r2SCAN+rVV10 gives a 2D form of Ge2Te3 [P-31m] (4 layers) an average distance from each atom to its closest neighbor of 2.613 Å, a vertical distance between the top and bottom atoms of 25.03 Å and an average interlayer spacing of 7.082 Å.
DFT-r2SCAN gives the (110) surface of V4WIr5 [P4/mmm] (7.7 Å film) an average distance from each atom to its closest neighbor of 2.577 Å, a film thickness measured between the outermost atomic centers of 5.750 Å and a shortest interatomic distance d_min of 2.544 Å.
DFT-r2SCAN gives the (11-20) surface of LaHfAu2Ga2 [P-6m2] (8.9 Å film) an average distance from each atom to its closest neighbor of 2.758 Å, a film thickness measured between the outermost atomic centers of 7.060 Å and a shortest interatomic distance d_min of 2.518 Å.
DFT-r2SCAN gives the (10-10) surface of La3In2Ga [P-3m1] (14.1 Å film) an average distance from each atom to its closest neighbor of 3.245 Å, a film thickness measured between the outermost atomic centers of 12.45 Å and a shortest interatomic distance d_min of 3.158 Å.